{"compound": "ordered GeTe0.5Se0.5", "space_group": "R3m", "system": "point defect Te_{i}, in the growth that favours it most", "method": "r²SCAN+rVV10 with HSE06 band edges", "remark": "further charges may be stable", "E_f(q = 0, E_F = E_VBM) [eV]": 0.85, "E_f(q = -1, E_F = E_VBM) [eV]": 0.86, "E_f(q = -2, E_F = E_VBM) [eV]": 0.91}
{"compound": "CoFeTe4", "space_group": "P21/c", "method": "r2SCAN meta-GGA", "μ_0M_s [T]": 0.26, "spin polarisation at the Fermi level [%]": 86}
{"compound": "AgMnO4", "space_group": "P21/c", "system": "Cd on Ag's site, in equilibrium with the phases into which the crystal would decompose", "method": "r²SCAN with HSE06 band edges", "remark": "further charges may be stable", "midgap formation energy [eV]": 0.46}
{"compound": "HfTi2AuN", "space_group": "P4/mmm", "method": "r2SCAN meta-GGA", "electric field gradient (EFG) V_zz at gold nuclei [×10²¹ V/m²]": 2.19, "electric field gradient asymmetry η at the gold nucleus": 0.00, "Au NQCC (absolute value) [MHz]": 29.0, "highest NQR transition frequency for Au [MHz]": 14.5}
{"compound": "Ir2Sc7Se2", "space_group": "Imm2", "system": "193Ir Mössbauer parameters", "method": "r2SCAN meta-GGA", "QS(Ir) [mm/s]": 6.09, "electric field gradient (EFG) V_zz at iridium nuclei [×10²¹ V/m²]": 34.6, "electric field gradient asymmetry η at the iridium nucleus": 0.95}
{"compound": "GeIrNi", "space_group": "Pnma", "system": "193Ir Mössbauer parameters", "method": "r2SCAN meta-GGA", "QS(Ir) [mm/s]": 1.26, "electric field gradient (EFG) V_zz at iridium nuclei [×10²¹ V/m²]": 8.15, "electric field gradient asymmetry η at the iridium nucleus": 0.16}
{"compound": "NaCuO", "space_group": "I4/mmm", "system": "holes", "method": "HSE06 with spin–orbit coupling", "remark": "The holes are so heavy that they may hop rather than move in bands, which the calculation assumes", "Seebeck coefficient α for a doping density of 1e+18/cm³ at 900 K [μV K⁻¹]": 849, "Seebeck coefficient α for a doping density of 1e+19/cm³ at 900 K [μV K⁻¹]": 651, "Seebeck coefficient α for a doping density of 1e+20/cm³ at 900 K [μV K⁻¹]": 453, "Seebeck coefficient α for a doping density of 1e+21/cm³ at 900 K [μV K⁻¹]": 256}
{"compound": "FrAuBr3", "space_group": "I4/mmm", "method": "r²SCAN+rVV10 shifted to the HSE06 gap", "index of refraction at 589 nm": 1.62}
{"compound": "Bi2Ge2Te5", "space_group": "R3m", "system": "holes", "method": "HSE06 with spin–orbit coupling", "highest power factor normalised by the relaxation time at 300 K [×10¹⁰ W/(m K² s)]": 3.2, "highest power factor normalised by the relaxation time at 600 K [×10¹⁰ W/(m K² s)]": 2.4, "highest power factor normalised by the relaxation time at 900 K [×10¹⁰ W/(m K² s)]": 4.3}
{"compound": "B2Ba2CaO6", "space_group": "C2/m", "method": "r2SCAN meta-GGA", "density ρ at T = 300 K [g/cc]": 4.64, "bulk modulus K_0 in the static approximation [GPa]": 79, "incompressibility at 0 K [GPa]": 76, "incompressibility at 300 K [GPa]": 73, "isobaric heat capacity at 300 K [J/(mol K)]": 196, "specific heat c at T = 300 K [J g⁻¹ K⁻¹]": 0.453}
{"compound": "AuBi2La", "space_group": "I4/mmm", "method": "r²SCAN+rVV10", "Au NQCC (absolute value) [MHz]": 48.9, "highest NQR transition frequency for Au [MHz]": 24.4}
{"compound": "FeGa2Ti6", "space_group": "P-62m", "method": "r²SCAN with spin–orbit coupling", "orbital moment of Fe for c-axis magnetisation [Bohr magnetons]": 0.014, "Fe orbital moment for magnetization along the a axis [Bohr magnetons]": 0.013}
{"compound": "PtCrTe4", "space_group": "P2/m", "method": "r²SCAN+rVV10", "electric field gradient (EFG) V_zz at platinum nuclei [×10²¹ V/m²]": -6.30, "electric field gradient asymmetry η at the platinum nucleus": 0.55}
{"compound": "CrMn4Ti5", "space_group": "P4/mmm", "method": "r2SCAN meta-GGA", "μ_0M_s [T]": 0.20, "spin polarisation at the Fermi level [%]": -68}
{"compound": "CaAgP", "space_group": "P-62m", "method": "r2SCAN meta-GGA", "electric field gradient asymmetry η at the silver nucleus": 0.11}
{"compound": "AuGa2In", "space_group": "P21/m", "method": "r2SCAN meta-GGA", "electric field gradient (EFG) V_zz at gold nuclei [×10²¹ V/m²]": 14.2, "electric field gradient asymmetry η at the gold nucleus": 0.49, "Au NQCC (absolute value) [MHz]": 188, "highest NQR transition frequency for Au [MHz]": 97.8}
{"compound": "Ga2Mn3Zn2", "space_group": "C2/m", "method": "r²SCAN with spin–orbit coupling", "magnetocrystalline anisotropy coefficient [MJ/m³]": 0.15, "magnetocrystalline anisotropy energy [meV per magnetic atom]": 0.030, "anisotropy field B_a [T]": 0.31, "hardness parameter κ": 0.36, "upper limit of the energy product [kJ/m³]": 216}
{"compound": "GeIn2Se", "space_group": "I-42d", "system": "point defect v_{Se}", "method": "DD-RSH-CAM", "(0/2+) CTL above the VBM [eV]": 0.30, "(0/2+) CTL below the CBM [eV]": 0.25}
{"compound": "Fe2Pd5Pt4", "space_group": "P2/m", "method": "r2SCAN meta-GGA", "electric field gradient asymmetry η at the iron nucleus": 0.08}
{"compound": "AuSi", "space_group": "Cmcm", "system": "197Au Mössbauer spectrum", "method": "r2SCAN meta-GGA", "QS(Au) [mm/s]": 5.50, "electric field gradient (EFG) V_zz at gold nuclei [×10²¹ V/m²]": 51.0, "electric field gradient asymmetry η at the gold nucleus": 0.32}
{"compound": "film of RhBi on InAlAs2(001)", "method": "r2SCAN meta-GGA", "interface energy per unit area [J/m2]": 0.58}
{"compound": "AlAu2Ca8", "space_group": "C2/m", "method": "r2SCAN meta-GGA", "electric field gradient (EFG) V_zz at gold nuclei [×10²¹ V/m²]": -5.20, "electric field gradient asymmetry η at the gold nucleus": 0.59, "Au NQCC (absolute value) [MHz]": 68.8, "highest NQR transition frequency for Au [MHz]": 36.3}
{"compound": "Au2Te2Y7", "space_group": "Imm2", "method": "r2SCAN meta-GGA", "electric field gradient (EFG) V_zz at gold nuclei [×10²¹ V/m²]": 17.3, "electric field gradient asymmetry η at the gold nucleus": 0.43, "Au NQCC (absolute value) [MHz]": 228, "highest NQR transition frequency for Au [MHz]": 117}
{"compound": "triclinic WO3", "space_group": "P-1", "system": "Nb on W's site, site 2i at 0.25 0.52 0.22, in the growth that favours it most", "method": "r²SCAN with HSE06 band edges", "E_f(q = -1, E_F = E_VBM) [eV]": 2.64}
{"compound": "ordered W0.5Mo0.5Cr7", "space_group": "P4/mmm", "method": "r²SCAN with spin–orbit coupling", "orbital moment of W for c-axis magnetisation [Bohr magnetons]": -0.022, "orbital moment of Mo for c-axis magnetisation [Bohr magnetons]": -0.005, "W orbital moment for magnetization along the a axis [Bohr magnetons]": -0.024, "Mo orbital moment for magnetization along the a axis [Bohr magnetons]": -0.007}
{"compound": "Au2SnTe", "space_group": "P21/m", "method": "r²SCAN+rVV10", "electric field gradient (EFG) V_zz at gold nuclei [×10²¹ V/m²]": 19.9, "electric field gradient asymmetry η at the gold nucleus": 0.66, "Au NQCC (absolute value) [MHz]": 263, "highest NQR transition frequency for Au [MHz]": 141}
{"compound": "Ni2Sc2O7", "space_group": "Fd-3m", "method": "HSE06 with spin–orbit coupling", "intrinsic thermopower at 900 K with a scattering rate proportional to the density of states [μV K⁻¹]": -939}
{"compound": "Ba4InIrO8", "space_group": "Cmmm", "system": "193Ir Mössbauer parameters", "method": "r2SCAN meta-GGA", "QS(Ir) [mm/s]": 3.91, "electric field gradient (EFG) V_zz at iridium nuclei [×10²¹ V/m²]": 25.4, "electric field gradient asymmetry η at the iridium nucleus": 0.01}
{"compound": "AlCa2InS5", "space_group": "Cmc21", "method": "r2SCAN meta-GGA", "hole polaron effective mass [m_0]": 3.9}
{"compound": "CuFeNi2", "space_group": "R-3m", "method": "r²SCAN with spin–orbit coupling", "orbital moment of Fe for c-axis magnetisation [Bohr magnetons]": 0.057, "Fe orbital moment for magnetization along the a axis [Bohr magnetons]": 0.049}
{"compound": "AgAuSrZn2", "space_group": "Imm2", "method": "r2SCAN meta-GGA", "electric field gradient (EFG) V_zz at gold nuclei [×10²¹ V/m²]": -16.2, "electric field gradient asymmetry η at the gold nucleus": 0.27, "Au NQCC (absolute value) [MHz]": 214, "highest NQR transition frequency for Au [MHz]": 108}
{"compound": "Ga3La4Pt", "space_group": "Pmm2", "method": "r2SCAN meta-GGA", "electric field gradient (EFG) V_zz at platinum nuclei [×10²¹ V/m²]": -28.1, "electric field gradient asymmetry η at the platinum nucleus": 0.37}